Compound	Symmetry	Case	Method	Remark	Result	measured
Mg3HfAu4	P4/mmm	-	SCAN	-	N(E) within ~0.2 eV of E_F 0.416 states/eV per atom	-
Ti4CdSiC2	P-6m2	-	MS-PBEl	-	N(E) within ~0.2 eV of E_F 0.404 states/eV per atom	-
Ta2Ir3Co3	Pm	-	DFT-r2SCAN	doubtful: the cells may be in different spin or electronic states, so their differences needn't come from the stated change	N(E) within ~0.2 eV of E_F 0.611 states/eV per atom	-
Al₅Cu₃Ru	I4̄m2	-	DFT-r2SCAN	-	N(E) within ~0.2 eV of E_F 0.442 states/eV per atom	-
Ca2MgHg4Ga3	P-4m2	-	DFT-r2SCAN	-	N(E) within ~0.2 eV of E_F 0.373 states/eV per atom	-
AgCoCaSi₂	I4̄m2	with the lattice vectors of CaCoCuSi₂	DFT (LDA)	-	N(E) within ~0.2 eV of E_F 0.710 states/eV per atom; electron spin polarization in an energy window around E_F -1.27 %; maximum local spin moment 0.133 μ_B	-
PdSrPO₆	P312	-	BLYP	doubtful: the average over energy may be far from the value at the Fermi level itself, and can even change the other way	N(E) within ~0.2 eV of E_F 0.640 states/eV per atom	-
Ti2Te3	R-3	+3% biaxial strain in the (10-10) plane, other dimensions held	DFT-PBEsol	-	N(E) within ~0.2 eV of E_F 0.763 states/eV per atom; E_strained − E_unstrained 18.25 meV per atom; average in-plane normal stress (+ tensile, − compressive) 3.718 GPa	-
OsTa₃	Pm3̄n	+0.75% axial strain in the [110] direction	MS2	-	N(E) within ~0.2 eV of E_F 0.585 states/eV per atom	-
Pt₂HfSe₃Te₃	P3m1	-	optB88-vdW	-	N(E) within ~0.2 eV of E_F 0.290 states/eV per atom	-
Mn2N	Pnnm	-	DFT-PBEsol	-	N(E) within ~0.2 eV of E_F 0.786 states/eV per atom; electron spin polarization in an energy window around E_F 5.30 %; maximum local spin moment 1.640 μ_B	Mn2N (orthorhombic, Pbcn): ordered moment = 1.6 μB (for Mn, 120 K)
Fe₄EuCaSi₄	Cmmm	under biaxial strain of -3% in the (010) plane	PBEsol+SOC	doubtful: the average over energy may be far from the value at the Fermi level itself, and can even change the other way	N(E) within ~0.2 eV of E_F 1.307 states/eV per atom	-
Cu3Au-type SnPt₃	-	-	DFT-HSE06	-	N(E) within ~0.2 eV of E_F 0.219 states/eV per atom; Fermi-surface average of v_F 3.881 10⁵ m/s	-
NaCl-type yttrium monoselenide	-	-	DFT-PBEsol	-	N(E) within ~0.2 eV of E_F 0.488 states/eV per atom; Fermi-surface average of v_F 8.544 10⁵ m/s; isotropic shear modulus μ (Hill approximation) 36.04 GPa; polycrystalline Young's modulus (Hill) 95.07 GPa; single-crystal elastic constant C11 222.6 GPa; single-crystal elastic constant C12 20.06 GPa	-
PbVNO2	P4/mmm	-	DFT-PBEsol	-	N(E) within ~0.2 eV of E_F 0.306 states/eV per atom	-
AlPtV	P6₃/mmc	-	DFT-PBEsol	-	N(E) within ~0.2 eV of E_F 1.070 states/eV per atom; electron spin polarization in an energy window around E_F 6.88 %; maximum local spin moment 0.134 μ_B	-
ordered Ti₁.₅Hf₁.₅V	Immm	-	WC	-	N(E) within ~0.2 eV of E_F 1.895 states/eV per atom	-
Pt5Sn2	P4/mmm	-1% uniaxial strain along [110]	SG4	-	N(E) within ~0.2 eV of E_F 0.198 states/eV per atom; E_strained − E_unstrained 1.273 meV per atom; uniaxial normal stress (compression negative) -2.299 GPa	-
SnHfSr₂Se₆	P4mm	-	optPBE-vdW	-	N(E) within ~0.2 eV of E_F 0.424 states/eV per atom	-
TaAsTe	P4/nmm	-	DFT-PBEsol	-	N(E) within ~0.2 eV of E_F 0.591 states/eV per atom	-
MgSiB₄	P6/mmm	with the lattice vectors of MgAlB₄	HSE12	-	N(E) within ~0.2 eV of E_F 0.111 states/eV per atom	-
GaPd₆Mg	P4/mmm	-	DFT-HSE06	-	N(E) within ~0.2 eV of E_F 0.598 states/eV per atom; single-crystal elastic constant C11 143.2 GPa; single-crystal elastic constant C12 156.4 GPa; single-crystal elastic constant C13 139.2 GPa; single-crystal elastic constant C33 163.1 GPa; single-crystal elastic constant C44 69.35 GPa	-
ZnTa₃	Pm3̄n	with the lattice vectors of Ta₃Au	LDA (VWN)	doubtful	N(E) within ~0.2 eV of E_F 1.367 states/eV per atom	-
ReTi₂Se₂Te₄	P3m1	-	DFT (LDA)	-	N(E) within ~0.2 eV of E_F 0.762 states/eV per atom; maximum local spin moment 0.000 μ_B	-
ZnSn₃Te₄	R3̄m	-	DFT-HSE06	-	N(E) within ~0.2 eV of E_F 0.080 states/eV per atom	-
TaVSiC₃	P3m1	-	DFT-HSE06	-	N(E) within ~0.2 eV of E_F 0.316 states/eV per atom	-
Al4MnCu	P4/mmm	on the lattice of Ti4MnCu	DFT-HSE06	-	N(E) within ~0.2 eV of E_F 0.329 states/eV per atom; electron spin polarization in an energy window around E_F -0.55 %; maximum local spin moment 3.420 μ_B	-
V₃NbCN₃	P3m1	with the lattice vectors of NbMo₃CN₃	OFR2	doubtful: the cells may be in different spin or electronic states, so their differences needn't come from the stated change	N(E) within ~0.2 eV of E_F 0.707 states/eV per atom	-
PtPbO₄	P2/m	-	DFT-PBEsol	-	N(E) within ~0.2 eV of E_F 0.057 states/eV per atom; isotropic shear modulus μ (Hill approximation) 59.03 GPa; polycrystalline Young's modulus (Hill) 155.5 GPa; Poisson's ratio (Voigt–Reuss–Hill average) 0.317; aggregate compressional wave velocity V_P 4.593 km/s; polycrystalline transverse sound velocity 2.377 km/s	-
PdTa₄	I4/m	pressure: 2.5 GPa	BEEF-vdW	-	N(E) within ~0.2 eV of E_F 0.912 states/eV per atom	-
CoRhMnGe	F4̄3m	-	r2SCAN+SOC	-	N(E) within ~0.2 eV of E_F 0.266 states/eV per atom; maximum local spin moment 3.592 μ_B; highest atom-resolved orbital moment m_L in absolute value 0.033 μ_B	-
Ru₄TaGe₃	I4/mmm	-	SCAN	-	N(E) within ~0.2 eV of E_F 0.745 states/eV per atom	-